r2SCAN run on Cl solute at the CSL-matched Mo(110)‖Ti(0001) interface, one solute atom per 1.05 nm², matched at 15:14 surface cells, rotated by 0.4°, Ti strained by 1.4% and -0.6% (remark: not checked against measurements; an idealized interface, with no sites tried inside the Ti; the partner has distorted; a lower, rearranged form isn't counted; the host has moments that may be an artifact) finished: free-surface segregation energy from a substitutional site in bulk Mo (negative if bound) (solute on the Ti fracture surface) = -7.05 eV
RPBE//r2SCAN+rVV10 run on initially clean rutile TiO₂(110) with 5.2 O atoms per nm² each replaced by 2 F atoms, reaction O(surface) + F2(g) → 2 F(surface) + 1/2 O2(g), 1.15 nm² cell (remark: not checked against measurements; sensitive to the slab's thickness) finished: mean reaction energy (from zero up to this coverage) = -4.07 eV
PBE0-D3(BJ) run on gas-phase reaction SbH2(nPr) → SbH + C3H8 (remark: not checked against measurements; the products need a change of spin) finished: activation enthalpy at 298 K (one step) = 173.4 kJ/mol, activation entropy at 298 K and 1 bar (one step) = 6 J/(mol K)
r2SCAN+rVV10 run on near-interface Si dangling bond with three O back-bonds at SiO₂/Si-strained Si₀.₇₅Ge₀.₂₅(001), 3.6 Å into the amorphous SiO2 from interface 2, total charge 0, reaction: Si• + HF → Si-F + H (remark: one path at one site in one model; the released atom ends up bonded, not free; not checked against measurements) finished: forward barrier = 1.01 eV
r2SCAN+rVV10 run on BrF₃-adsorbed α-cristobalite SiO₂ (101) surface, 4.9 single silanol groups/nm², coverage 0.61 per nm², intact (remark: this method missed its lab check) finished: adsorption energy (negative if bound) = -0.90 eV
HSE06 run on baddeleyite-type HfO₂, nitrogen-silicon pair (N(O)–Si(Hf)), in its lowest form at each charge (remark: the supercell may bias an open shell's anisotropy; its two charges lie on unlike sites or axes; a charge isn't stable at this strain; not checked against measurements) finished: transition level above the valence band top at a hydrostatic volume change of -1.5% (+2/-1) = 2.189 eV, transition level above the valence band top at +2% biaxial strain in the (001) plane (+2/-1) = 2.221 eV, transition level above the valence band top at +1% strain under uniaxial stress along [100] (+2/-1) = 2.157 eV
r2SCAN on r2SCAN+rVV10 geometries run on non-crystalline SiCN hydrogenated to 39 at.% H (cell formula Si₃₆N₂₂C₂₈H₅₄), reaction Si-N + NH3 → Si-NH2 + H-N of one molecule with one Si-N bond, at one 1.77 Å bond picked for a low transition state, with the attacked Si bonded to 3 N and 1 C, and the leaving N to 3 Si at angles of 118° and 122° to the bond (remark: not checked against measurements; the glass is a bond-switching model) finished: energy of the molecule beside the bond before it reacts (relative to the free gas and the empty glass) = -0.21 eV
r2SCAN run on low-density amorphous InGaZnO₄ (5.53 g/cm³), Ga atom (bonded to 4 O; 2.23 Å from the defect) at interstitial H (charge -1; as a hydroxyl; nearest metals Ga at 2.2 Å, Zn at 2.4 Å, In at 2.7 Å, Ga at 2.8 Å and Zn at 2.9 Å) (remark: not checked against measurements; a learned potential made the glass; metals trap two of the electrons, and in HSE06 such forms are almost never as stable as charge +1; includes a lasting rearrangement of the glass; without the cell's charged background, about 0.2 eV higher per unit of positive charge; with the core hole its sign may differ) finished: initial-state Ga 1s binding-energy shift (relative to its element's mean in the defect-free film) = 0.16 eV, initial-state Ga 1s binding-energy shift (relative to the same atom without the defect) = -0.06 eV
LDA run on AlN, layered hexagonal, buckling suppressed by constraint, cation-site dopants Ca (8.33%) and Si (8.33%), clamped to the wurtzite phase's (0001) plane at +1% biaxial strain, one quasi-random Al40Ca4Si4N48 cell (remark: not checked against measurements) finished: lattice constant a = 3.155 Å, lattice constant c = 4.357 Å
HSE06 on r2SCAN+rVV10 geometries run on Yb-doped m-Hf₀.₅Zr₀.₅O₂ (P21/c), 12.5 cat% Yb, with 3.12% compensating O vacancies, stress-free, one quasi-random Hf14Zr14Yb4O62 cell (remark: not checked against measurements) finished: energy relative to the polar Pca21 phase = -45.4 meV per formula unit
B2GP-PLYP-D3(BJ)//ωB97X-D3(BJ) run on gas-phase dissociation SnF4(OMe2) → SnF4 + Me2O (remark: not checked against measurements) finished: bond dissociation energy at 0 K = 0.94 eV
r2SCAN run on amorphous phase of In-Ga-Zn-O with 2:1:2 cation stoichiometry, Zn atom (bonded to 4 O; 3.84 Å from the defect) at interstitial H (charge -1; as H on metal; nearest metals Zn at 1.5 Å, Zn at 1.9 Å, Zn at 2.3 Å, In at 2.7 Å and Zn at 3.3 Å) (remark: not checked against measurements; a learned potential made the glass; usually not the lowest form at this charge; includes a lasting rearrangement of the glass; without the cell's charged background, about 0.2 eV higher per unit of positive charge; with the core hole its sign may differ) finished: initial-state Zn 1s binding-energy shift (relative to its element's mean in the defect-free film) = -0.20 eV, initial-state Zn 1s binding-energy shift (relative to the same atom without the defect) = -0.31 eV
r2SCAN with HSE06 band edges run on ScAl₇N₈ (scandium aluminum nitride) (space group Cm), carbon incorporated on the scandium sublattice (C(Sc)), an ordered alloy (remark: a charge may not be stable; such peaks were too low in GaN; this method missed its lab check on levels) finished: emission peak if radiative (hole capture at charge 0) = 2.95 eV
r2SCAN run on amorphous In-Ga oxide (In:Ga = 1:5), H atom (neighbours Ga at 1.56 Å (which has 4 O), Ga at 2.03 Å (5 O); nearest O at 2.32 and 2.45 Å) at interstitial H (charge -1; as H on metal; nearest metals Ga at 1.6 Å, Ga at 2.0 Å, Ga at 2.4 Å, In at 3.1 Å and Ga at 3.2 Å) (remark: such values missed their lab check, which had only other elements; a learned potential made the glass; usually not the lowest form at this charge) finished: quadrupole coupling C_Q of ²H = 0.069 MHz, field-gradient asymmetry η = 0.52
r2SCAN+rVV10 run on free-standing monolayer 1H-MoS₂ with a 21.8°, Mo-Mo-bonded 5-7 tilt boundary and one adsorbed V atom, where it lands finished: Bader charge of V = 1.07 e, Hirshfeld moment of V = 1.92 μB, net spin moment = 1 μB, shortest V-S distance = 2.27 Å, shortest V-Mo distance = 2.53 Å
r2SCAN-D4/SMD//B3LYP-D4 run on HF₂⁻ attack on SiH₃-H in water leading to Si–H cleavage, 3 further explicit waters, etchant at 1 mol/L, associative path (remark: this method missed its lab check) finished: Gibbs energy barrier at 25 °C (largest rise from the reactants or any minimum reached first) = 68.5 kJ/mol, log10 of the Eyring rate per bond in s⁻¹ (25 °C, 1 mol/L of etchant) = 0.8